Crystal; Space group; System; Functional; Remark; Result
the gas-phase dissociation Ge(NH2) → Ge + NH2; -; -; ωB97M-V//ωB97X-D3(BJ); "not checked against measurements; an atom's spin-orbit lowering may be too small"; bond dissociation energy at 0 K 3.63 eV
Li–Xe pair (neutral atoms, isolated); -; spin-polarized (unrestricted), lowest state found; scalar-relativistic r2SCAN; -; "net number of unpaired spins (1.4 Å apart) 1; net number of unpaired spins (1.5 Å apart) 1; net number of unpaired spins (1.6 Å apart) 1; net number of unpaired spins (1.8 Å apart) 1; net number of unpaired spins (2 Å apart) 1; net number of unpaired spins (2.2 Å apart) 1"
amorphous In-Ga-Zn-O (In:Ga:Zn = 5:1:3); -; In atom (bonded to 5 O at 2.06 to 2.28 Å), defect-free, melt-quenched sample 3; DFT (r2SCAN); "such values missed their lab check, which had only other elements; a learned potential made the glass"; "quadrupole coupling C_Q of ¹¹⁵In -210 MHz; field-gradient asymmetry η 0.72"
MoSe2 multilayer with 3 layers ordered AbA, CaC, AbA from bottom to top; -; planes listed from the bottom, A/B/C for anions, doped via symmetric top and back gates, Fermi-Dirac smearing of 300 K, coordinates frozen, lower vacuum potential subtracted from upper, both extrapolated to halfway between the outermost atoms; r2SCAN+rVV10; this method missed its lab check; "electrostatic potential step with 3×10¹³ holes per cm² 0.0 mV; electrostatic potential step with 1×10¹³ holes per cm² 0.0 mV; electrostatic potential step with 0.3×10¹³ holes per cm² 0.0 mV; electrostatic potential step with no carriers 0.0 mV; electrostatic potential step with 0.3×10¹³ electrons per cm² 0.0 mV; electrostatic potential step with 1×10¹³ electrons per cm² 0.0 mV"
SiHN(CH3)2* dissociation into N(CH3)2* and SiH* on Mo(321); -; -; optB88-vdW//rev-vdW-DF2; not checked against measurements; reaction energy (each species adsorbed separately) -0.77 eV
a-SiO2 (4.1 OH/nm²); -; "reaction O-H* + MoF6 → O-MoF5* + HF at a full inhibitor layer of bis(dimethylamino)dimethylsilane (bound by SiMe2(NMe2)2 + H* → SiC4H12N* + C2H7N; 2.1 per nm²), A = 1.45 nm² per cell"; optB88-vdW//r2SCAN+rVV10; "not checked against measurements; one patch of a glass that a learned potential made; the slab has a lower form"; "transition-state energy (relative to the separated reactants) 0.56 eV; activation barrier (from the adsorbed state) 1.38 eV; reaction energy (from the separated reactants to the adsorbed products) 0.40 eV; reaction energy (from the separated reactants to the separated products) 0.07 eV"
a-InGaZnO4 model prepared by cooling at 3 K/ps; -; O atom (bonded to 2 In, 1 Ga and 1 Zn at 2.01 to 2.26 Å), defect-free, melt-quenched sample 3; LAK on r2SCAN geometries; "such values missed their lab check; a learned potential made the glass"; quadrupole coupling C_Q of ¹⁷O -2.17 MHz
gas-phase dissociative ionization e⁻ + LaMe2(OH) → LaMe(OH)⁺ + CH3 + 2 e⁻; -; -; r2SCAN-D4//ωB97X-D3(BJ); not checked against measurements; thermochemical threshold energy at 0 K 7.49 eV
wurtzite Al0.67Sc0.33N with 16.7% La on the cation sublattice; -; (0001) layer biaxially strained by -1%, one quasi-random Al24Sc16La8N48 structure, one polar domain; DFT (r2SCAN); the same calculation in r2SCAN+rVV10 missed its lab check; piezoelectric constant d33,f of a clamped film (along its normal) 8.57 pm/V
4H-CSi; -; O(C)-Ge(Si) pair, 4H polytype, charge +2, C3v symmetry, atom: the defect's O, with 3 Si and 1 Ge as neighbours; DFT (r2SCAN); -; "on-site force constant (stiffest axis, with all other atoms held) 9.93 eV/Å²; on-site force constant (middle axis, with all other atoms held) 9.75 eV/Å²; on-site force constant (softest axis, with all other atoms held) 9.29 eV/Å²"
the gas-phase ion-pair formation e⁻ + MoF4Cl2 → MoF4Cl⁺ + Cl⁻ + e⁻; -; -; PBE0-D3(BJ)//ωB97X-D3(BJ); not checked against measurements; thermochemical threshold energy at 0 K 8.03 eV
reaction TiBr* → Ti* + Br* on Si-terminated C54-TiSi2(111) precovered with 8.8 Si per nm²; -; in-plane cell area 1.36 nm²; harmonic transition-state theory on r2SCAN+rVV10//rev-vdW-DF2; the same calculation in rev-vdW-DF2 missed its lab check on clean surfaces' barriers; "log10 of the forward rate constant in s⁻¹ (200 °C) 1.1; log10 of the forward rate constant in s⁻¹ (300 °C) 3.1; log10 of the forward rate constant in s⁻¹ (400 °C) 4.4; log10 of the backward rate constant in s⁻¹ (300 °C, per site at unit coverages) 10.2"
reaction Ni(EtCp)* → Ni(cyclo[C(CHCH3)CHCHCHCH])* + H* on Si-terminated NiSi2(111); -; -; RPBE//rev-vdW-DF2; -; activation barrier from the adsorbed reactant 0.94 eV
the aqueous equilibrium [Ga(C2H3O2)(H2O)5]²⁺ ⇌ [Ga(C2H3O2)(OH)(H2O)4]⁺ + H⁺; -; ligand, in any protonation state: acetate; PBE0-D3(BJ)/SMD//B3LYP-D4 with 12 explicit outer waters; "the same calculation in ωB97M-V/SMD missed its lab check; the method's mean absolute error on like measurements is 2.2 log units; a structure keeps a stray imaginary mode"; pKa at 25 °C 3.3
bilayer heterojunction with a PtSe2 top layer and a polar CuInP2Se6 bottom layer; -; cells: √3×√3 on 1×1, rotation: 30°, strained to fit: polar layer, its dipole: away from PtSe2, its contact side: without Cu; r2SCAN+rVV10; not checked against measurements; "valence band offset (PtSe2's edge minus the polar layer's) 0.186 eV; valence band edge of PtSe2 relative to the vacuum below the polar layer -5.397 eV; conduction band offset (PtSe2's edge minus the polar layer's) 0.278 eV; conduction band edge of PtSe2 relative to the vacuum below the polar layer -3.831 eV"
charge-compensated Gd-doped tetragonal HfO2 (P42/nmc) with Gd on 12.5% of cation sites and vacancies on 3.12% of O sites; -; film constrained in plane to the (111) net of the polar phase, biaxially strained by +2%, own lowest-energy orientation, alloy modeled by one Hf28Gd4O62 SQS; r2SCAN+rVV10; "not checked against measurements; the tetragonal cell is distorted, and is tetragonal only on average"; mean optical permittivity 4.63
gas-phase electron-impact dissociative ionization e + OsO2Cl → OsOCl⁺ + O + 2e; -; -; r2SCAN-D4//ωB97X-D3(BJ); "not checked against measurements; a ground state's spin is unsure"; thermochemical threshold energy at 0 K 15.52 eV
CH3C adsorbed on Si-terminated PtSi(011) (axes b < a < c); -; -; rev-vdW-DF2; "this method missed its lab check; the surface itself rearranges"; formation energy (against CH4(g) and H2(g)) 2.44 eV
aqueous conversion of [Ru(N2H4)(H2O)5]³⁺ (octahedral, doublet, ligand bound by 1 amine N) to [Ru(N2H5)(OH)(H2O)4]³⁺ (octahedral, doublet, ligand bound by 1 amine N, protonated at amine N); -; "balanced by liquid water; ligand, in any protonation state: hydrazine"; r2SCAN-D4/SMD//B3LYP-D4 with no outer waters; not checked against measurements; standard Gibbs energy change at 25 °C -15.4 kJ/mol
single Li atom on free-standing graphene with a single C vacancy (biaxial tension, 6%); -; -; HSE06+rVV10 on r2SCAN+rVV10 geometries; the same calculation in r2SCAN+rVV10 missed its lab check; "binding energy (at its deepest site, against the free atom, positive if bound) 3.42 eV; energy relative to the free atom (at the transition state for passing through) -2.36 eV; energy relative to an adatom on the pristine sheet (at its deepest site) -1.55 eV; energy relative to an adatom on the pristine sheet (at the transition state for passing through) -0.49 eV"
gas-phase reaction SiCl(CH3)3 + cyclo[OSiH2OSiH2] → Si(CH3)3(OSiH2OSiH2Cl); -; "second reactant: a molecular model of a siloxane ring of two Si; surface modeled: silica"; CCSD(T)//ωB97X-D3(BJ); not checked against measurements; reaction enthalpy at 298 K -138.7 kJ/mol
polar orthorhombic (Pca21) Hf0.5Zr0.5O2 with Si on 6.25% of the cation sites; -; (001) film at -3% biaxial strain, one quasi-random Hf15Zr15Si2O64 cell, uniform polarization reversal through the tetragonal structure; r2SCAN+rVV10; -; "volume per cation site (at the transition state) 32.06 Å³; calculated band gap (at the transition state) 4.76 eV"
oxygen vacancy with incorporated nitrogen near the interface between amorphous HfO2 and the amorphous In2O3 beneath it; -; a-HfO2 side of interface 1, d = 5.4 Å; hybrid DFT (HSE06); "one site in one model; a nearby site is lower; a lower state of another sort isn't counted; a lower structure may be missing; the defect moves or rebonds away from this site; an unsure charge correction; not checked against measurements"; "binding energy (positive if bound) relative to a free N atom (Fermi level at the VBM of amorphous In2O3) 6.30 eV; binding energy (positive if bound) relative to a free N atom (Fermi level at mid-gap of amorphous In2O3) 4.27 eV"
diamond cubic Si; Fd-3m; O(i)-C(i) pair, charge +1, spin 1/2, about Cs symmetry, nucleus: O with 3 Si at 1.77 to 1.84 Å, part of the defect, 2.53 Å from the atom with the most spin; r2SCAN on HSE06 geometries; sensitive to the k-mesh; "quadrupole coupling eQVzz/h of ¹⁷O 5.90 MHz; net spin on the atom (in its Voronoi cell) -0.001 electrons"
cubic BN; F-43m; Na(B) defect, q = -2, n_def = 1 × 10²⁰ cm⁻³, no scattering by free carriers; HSE06 (partly with r2SCAN force constants) + T-matrix and Boltzmann transport; the same calculation in r2SCAN missed its lab check on dopants that give free carriers; lattice thermal conductivity at 300 K (with only the defect's mass change) 667 W/(m K)
Si etch reaction in which HF(aq) and H3O⁺(aq) cleave the Si-Si bond of the model cluster Si(OH)3-SiH3; -; associative mechanism, 3 additional explicit waters, preformed etchant complex at 1 mol/L; PBE0-D3(BJ)/SMD//B3LYP-D4; this method missed its lab check; "Gibbs energy barrier at 25 °C (largest rise from the reactants or any minimum reached first) 100.4 kJ/mol; log10 of the Eyring rate per bond in s⁻¹ (25 °C, 1 mol/L of preassociated etchant) -4.8"
pristine (100) surface of TiN; -; "tetrakis(dimethylamido)zirconium adsorbed on a full inhibitor layer of butanethiol (bound by BuSH → C4H9S* + ½ H2; 5.6 per nm²), less one molecule per cell,, A = 1.78 nm² per cell"; transition-state theory on optB88-vdW//r2SCAN+rVV10; "not checked against measurements; its electronic state is in doubt; the reference layer relaxed to a lower form; with estimated vibrations"; "log10 of the rate constant of molecular desorption in s⁻¹ (150 °C) 10.3; log10 of the rate constant of molecular desorption in s⁻¹ (250 °C) 12.0; log10 of the rate constant of molecular desorption in s⁻¹ (350 °C) 13.1"
Ru(CO)3* dissociation into Ru(CO)2* and CO* on Ru(10-11); -; -; optB88-vdW//rev-vdW-DF2; "the same calculation in rev-vdW-DF2 missed its lab check; a ligand is bound by another atom than usual; the barrier may be too low, as DFT didn't follow the whole path; an earlier saddle may be higher"; activation barrier from the adsorbed reactant 0.00 eV
(-111)-oriented monoclinic ZrO2 after surface hydroxylation (4.5 × 10¹⁴ OH/cm² in bridging sites); -; "O atom (in C5H7O2; bonded to C, and to Zr of the surface) of reacted acetylacetone (enol) (split into C5H7O2 (on Zr) and H (on O)), coverage 0.75 × 10¹⁴ cm⁻²"; HSE06 ΔSCF on r2SCAN+rVV10 geometries; "not checked against measurements; other products may be lower"; core-level O 1s binding-energy shift (relative to O bonded to C in gaseous Hacac) -1.00 eV
surface reaction IrF6(ads) + BH2(ads) → IrF5(ads) + BH2F(ads) on Ir(211); -; -; harmonic transition-state theory on RPBE//rev-vdW-DF2; "a bond is so stretched that an adsorbate may be little more than its pieces; DFT didn't follow the whole path; further bonds break past the saddle"; log10 of the backward rate constant in s⁻¹ (300 °C, per site at unit coverages) -0.6
gaseous Ga(SMe)3; -; name: tris(methanethiolato)gallium; ωB97M-V//ωB97X-D3(BJ); -; "S 3p share of the orbital emptied by vertical ionization 92 %; H 1s share of the orbital emptied by vertical ionization 5 %; root-mean-square radius of the orbital emptied by vertical ionization 2.0 Å"
cubic O3Sc2; -; H(i)-N(O) pair, charge 0, C1 symmetry, local vibrational mode: the highest of 2, mainly a stretch of N-H; RPBE at r2SCAN's lattice; -; harmonic wavenumber 3237 cm-1